Simulation summary

According to MS1, Sb_P (next to 4 N) in orthorhombic P4N6O (Pnnm, No. 58) (1 of 16 replaced) (remark: doubtful: it includes the strain energy of another functional's geometry) has a ΔE_sub of 4.61 eV.